First-principles data

crystal; space group; case; theory; result
TiCu₃; P6₃/mmc, hexagonal; -; DFT (PBEsol); "density of states within about 0.2 eV of the Fermi level 0.973 states/eV per atom; shear modulus (Hill average) 39.94 GPa; Young's modulus (Hill average) 110.4 GPa; elastic constant C11 195.6 GPa; elastic constant C12 158.6 GPa; elastic constant C13 104.0 GPa"
LaAl2Sb; P4/mmm; on the lattice of LaSn2Sb; HSE12s; "density of states within about 0.2 eV of the Fermi level 0.500 states/eV per atom; mean Fermi velocity 7.008 10⁵ m/s"
La₂PtGa; Amm2, orthorhombic; -; HSE06 hybrid DFT; "density of states within about 0.2 eV of the Fermi level 0.785 states/eV per atom; mean Fermi velocity 3.329 10⁵ m/s"
ScZr₄In; Cmmm, orthorhombic; -; AM05; density of states within about 0.2 eV of the Fermi level 1.190 states/eV per atom
NbAuAl; I4mm, tetragonal; -; DFT (PBEsol); "density of states within about 0.2 eV of the Fermi level 0.581 states/eV per atom; mean Fermi velocity 3.712 10⁵ m/s; shear modulus (Hill average) 63.18 GPa; Young's modulus (Hill average) 168.6 GPa; Drude plasma energy (mean over directions) 4.080 eV; Drude plasma energy (in the basal plane) 4.525 eV"
SrGaB2O6; R-3; -1% biaxial strain in the (0001) plane; r2SCAN+D4; "density of states within about 0.2 eV of the Fermi level 0.683 states/eV per atom; energy relative to the unstrained cell 1.380 meV/atom; mean in-plane stress, positive in tension -2.027 GPa"
Y₂CuZnAs₂O₂; P-4m2, tetragonal; biaxially strained by +2.4% in the (110) plane, cell otherwise fixed; HSE06 hybrid DFT; "density of states within about 0.2 eV of the Fermi level 0.150 states/eV per atom; energy relative to the unstrained cell 10.95 meV/atom; mean in-plane stress, positive in tension 4.022 GPa"
NiCoSi₂; P2₁, monoclinic; -; r2SCAN meta-GGA; density of states within about 0.2 eV of the Fermi level 0.388 states/eV per atom
Ti₂Pd₃; C2/m, monoclinic; -; AM05+SOC; density of states within about 0.2 eV of the Fermi level 1.043 states/eV per atom
ordered CoGa₀.₅Al₀.₅; Fm-3m, cubic; -; HSE06 hybrid DFT; "density of states within about 0.2 eV of the Fermi level 0.239 states/eV per atom; mean Fermi velocity 4.065 10⁵ m/s"
Hf₃ZrC₂N₂; P4/mmm, tetragonal; -; HSE06 hybrid DFT; density of states within about 0.2 eV of the Fermi level 0.196 states/eV per atom
ZrAgGa2; P4/mmm; -; DFT-LDA; density of states within about 0.2 eV of the Fermi level 0.366 states/eV per atom
V₂WMo₂; R-3m, rhombohedral; -; SCAN; density of states within about 0.2 eV of the Fermi level 0.559 states/eV per atom
PbSi₃C₃Sn; Pm, monoclinic; biaxially strained by +2% in the (001) plane; HSE06 hybrid DFT; "density of states within about 0.2 eV of the Fermi level 0.232 states/eV per atom; energy relative to the unstrained cell 9.412 meV/atom; mean in-plane stress, positive in tension 4.809 GPa"
SrZnInGe₂; Imm2, orthorhombic; -; HSE06 hybrid DFT; density of states within about 0.2 eV of the Fermi level 0.242 states/eV per atom
Ta₃Ag; Pm-3n, cubic; -; TM; density of states within about 0.2 eV of the Fermi level 1.485 states/eV per atom
L11 PdAg; R-3m, rhombohedral; -; r2SCAN meta-GGA; "density of states within about 0.2 eV of the Fermi level 0.448 states/eV per atom; mean Fermi velocity 6.805 10⁵ m/s; Drude plasma energy (mean over directions) 6.433 eV; Drude plasma energy (in the basal plane) 6.601 eV; Drude plasma energy (along c) 6.084 eV; resistivity times mean free path, ρλ (mean over directions) 9.499 10⁻¹⁶ Ω m²"
Zr₂SSe₂Te; Cm, monoclinic; -1.5% strain along the [010] axis, no transverse cell relaxation; HSE06+D3(BJ); "density of states within about 0.2 eV of the Fermi level 0.062 states/eV per atom; energy relative to the unstrained cell 2.051 meV/atom; uniaxial stress, positive in tension -1.764 GPa"
Zn2IBr3; P-4m2; -; r2SCAN+D3(BJ); density of states within about 0.2 eV of the Fermi level 0.124 states/eV per atom
Nb2PdSi2; Immm; +1.5% uniaxial strain along [100]; r2SCAN-L; "density of states within about 0.2 eV of the Fermi level 0.332 states/eV per atom; energy relative to the unstrained cell 2.182 meV/atom; uniaxial stress, positive in tension 3.155 GPa"
LaPdGe₂Si; I4mm, tetragonal; -; HISS; "density of states within about 0.2 eV of the Fermi level 0.202 states/eV per atom; shear modulus (Hill average) 42.17 GPa; Young's modulus (Hill average) 112.0 GPa; elastic constant C11 141.8 GPa; elastic constant C12 105.6 GPa; elastic constant C13 80.77 GPa"
Ti5Mo; P4/mmm; -; AM05; density of states within about 0.2 eV of the Fermi level 1.915 states/eV per atom
IrPdCuGa; F-43m, cubic; biaxially strained by +1% in the (001) plane; WC; "density of states within about 0.2 eV of the Fermi level 0.357 states/eV per atom; mean Fermi velocity 5.597 10⁵ m/s"
TiZrPbSe₆; R3, rhombohedral; -; HSE06 hybrid DFT; density of states within about 0.2 eV of the Fermi level 0.459 states/eV per atom